At the DFT (PBE) level, the Sb_Te defect (site 1 of 2) in Cd5SSe2Te2 (R3m) (25% Sb-doped) shows a computed HOMO-LUMO gap of 0.000 eV.
At the DFT (PBEsol) level, ordered InSb0.25P0.75 (P-43m) shows a mean atomic volume of 27.6 Å3/atom.